{"compound": "melt-quenched amorphous Si-H-C (33 at.% H and 26 at.% C, balance Si, ρ = 2.101 g/cm³)", "method": "r²SCAN", "remark": "a learned potential made the glass", "ε(0)": 8.125}
{"compound": "melt-quenched amorphous Hf0.71Ti0.14Al0.09Zr0.06O1.955", "method": "r2SCAN+rVV10", "remark": "a learned potential made the glass", "average Al Born effective charge Z* [e]": 3.13, "average Hf Born effective charge Z* [e]": 5.02, "average O Born effective charge Z* [e]": -2.45, "average Ti Born effective charge Z* [e]": 4.72, "average Zr Born effective charge Z* [e]": 5.03}
{"compound": "amorphous GeO2", "system": "N on O's site, mean over sites, Fermi level at the valence band's top, against N2 molecules and O2 molecules", "method": "r²SCAN", "remark": "the same calculation in HSE06 failed its lab check; a learned potential made the glass", "formation energy E^f[X^q] at q = +1 [eV]": 3.97, "formation energy E^f[X^q] at q = 0 [eV]": 4.54, "formation energy E^f[X^q] at q = -1 [eV]": 6.81}
{"compound": "melt-quenched amorphous As0.19Te0.14Se0.67", "method": "r2SCAN with HSE06's shift", "remark": "a learned potential made the glass; this method failed a lab check: Tauc gap, between like materials", "calculated Tauc bandgap E_g [eV]": 1.197}
{"compound": "melt-quenched amorphous Si0.56B0.22P0.22O2", "method": "r2SCAN with HSE06's shift", "remark": "a learned potential made the glass", "calculated Tauc bandgap E_g [eV]": 7.859, "n(633 nm)": 1.473}
{"compound": "amorphous Nb35Ta7Te58 oxide", "method": "r2SCAN+rVV10", "remark": "a learned potential made the glass", "Cahill–Pohl κ_min at 300 K [W/mK]": 0.71, "high-T Cahill-Watson-Pohl minimum thermal conductivity [W/mK]": 0.75, "longitudinal sound velocity [km s⁻¹]": 3.79, "shear sound velocity [km s⁻¹]": 2.18}
{"compound": "amorphous SnO2", "system": "Sn vacancy", "method": "HSE", "remark": "this method failed its lab check; a learned potential made the glass", "site-to-site standard deviation of the ε(-3/-4) transition level relative to the valence band maximum [eV]": 0.46}
{"compound": "a-(SiO2)0.66(MgO)0.2(GeO2)0.14", "method": "r2SCAN+rVV10", "remark": "a learned potential made the glass; the cells have voids; this method failed its lab check; its conductivities tend to be low", "Allen–Feldman thermal conductivity κ_AF at T = 100 K [W/mK]": 0.450, "Allen–Feldman thermal conductivity κ_AF at T = 150 K [W/mK]": 0.614, "Allen–Feldman thermal conductivity κ_AF at T = 200 K [W/mK]": 0.723, "Allen–Feldman thermal conductivity κ_AF at T = 250 K [W/mK]": 0.799, "Allen–Feldman thermal conductivity κ_AF at T = 400 K [W/mK]": 0.929, "Allen–Feldman thermal conductivity κ_AF at T = 500 K [W/mK]": 0.976}
{"compound": "amorphous Hf54La46 oxynitride with 15% N", "method": "r²SCAN", "remark": "a learned potential made the glass", "ε(0)": 22.481}
{"compound": "melt-quenched amorphous As0.18Se0.43S0.39", "method": "r2SCAN+rVV10", "remark": "a learned potential made the glass", "harmonic heat capacity at 500 K [kJ/(kg K)]": 0.403, "harmonic heat capacity at 600 K [kJ/(kg K)]": 0.407}
{"compound": "melt-quenched amorphous Ge0.3As0.07Te0.28S0.35", "method": "r2SCAN with HSE06's shift", "remark": "a learned potential made the glass; this method failed a lab check: Tauc gap, between like materials", "calculated Tauc bandgap E_g [eV]": 1.033}
{"compound": "melt-quenched amorphous Ge0.21As0.22Se0.51S0.06", "method": "r2SCAN+rVV10", "remark": "a learned potential made the glass", "average As Born effective charge Z* [e]": 1.03, "average Ge Born effective charge Z* [e]": 2.42, "average S Born effective charge Z* [e]": -1.59, "average Se Born effective charge Z* [e]": -1.25}
{"compound": "amorphous In67Si15Sn10Zn8 oxide", "method": "r2SCAN+rVV10", "remark": "a learned potential made the glass", "ρ [g/cm3]": 6.148, "modulus of elasticity [GPa]": 109.168, "average cation coordination number": 5.356, "average bond length [Å]": 2.079, "ΔE_form [eV atom⁻¹]": -1.973}
{"compound": "amorphous Sn78Si22 oxide", "method": "r2SCAN+rVV10", "remark": "a learned potential made the glass; this method failed its lab check; its conductivities tend to be low", "Allen–Feldman thermal conductivity κ_AF at T = 100 K [W/mK]": 0.375, "Allen–Feldman thermal conductivity κ_AF at T = 150 K [W/mK]": 0.495, "Allen–Feldman thermal conductivity κ_AF at T = 200 K [W/mK]": 0.577, "Allen–Feldman thermal conductivity κ_AF at T = 250 K [W/mK]": 0.634, "Allen–Feldman thermal conductivity κ_AF at T = 400 K [W/mK]": 0.724, "Allen–Feldman thermal conductivity κ_AF at T = 500 K [W/mK]": 0.752}
{"compound": "amorphous Si55Al34Mg11 oxide", "method": "r2SCAN+rVV10", "remark": "a learned potential made the glass", "high-frequency dielectric constant": 2.40, "static permittivity ε_s": 5.84}
{"compound": "melt-quenched amorphous C-H-Si (39 at.% H and 19 at.% Si, balance C, ρ = 1.984 g/cm³)", "method": "r2SCAN+rVV10", "remark": "a learned potential made the glass; this method failed its lab check; its conductivities tend to be low", "Allen–Feldman thermal conductivity κ_AF at T = 100 K [W/mK]": 0.288, "Allen–Feldman thermal conductivity κ_AF at T = 150 K [W/mK]": 0.431, "Allen–Feldman thermal conductivity κ_AF at T = 200 K [W/mK]": 0.536, "Allen–Feldman thermal conductivity κ_AF at T = 250 K [W/mK]": 0.614, "Allen–Feldman thermal conductivity κ_AF at T = 400 K [W/mK]": 0.746, "Allen–Feldman thermal conductivity κ_AF at T = 500 K [W/mK]": 0.790}